| Formula | Space group | Case | Method | Remark | Result | expt. |
|---|---|---|---|---|---|---|
| cubic strontium titanium oxide | Pm-3m | lattice parameters set to BaTiO3 values | SCAN | - | calculated bandgap energy 2.06 eV | unstrained SrTiO3 (Pm-3m): band gap = 3.2 eV (298 K) |
| WMoSe2Te2 | P-6m2 | - | revPBE | - | CBM effective mass 0.65 m_0 | - |
| SnSi5N8 | R-3m | - | revTPSS | - | average volume per atom 9.2 A^3/atom | - |
| InGa2P3 | C222 | - | PBEsol | - | ρ 4.414 g/cc; mean nearest-neighbor separation 2.393 Å; a-axis length 5.580 Å; lattice parameter b 16.73 Å; lattice parameter c 5.596 Å; average distance from the P site to its 4 nearest neighbors 2.420 Å | - |
| K3Re2OBr10 | I4/mmm | uniaxially strained by -2% along [001] | PBEsol | - | net spin moment 0.19 μB/atom | - |
| Co2NiSi6 | P-3m1 | ε_biax = -2.4% in the (0001) plane | PBEsol | - | lowest optical phonon frequency at Γ (imaginary shown as negative) 116.9 cm-1 | - |
| double perovskite MgLa2TiO6 | - | applied [010]–[100] shear of +0.75% | PBEsol | doubtful | directional harmonic mean hole mass ⟨1/mh*⟩⁻¹ 1.143 m_0 | - |
| aluminum orthoniobate (AlNbO4) | P-42_1m | - | mBJ | - | calculated bandgap energy 3.47 eV | - |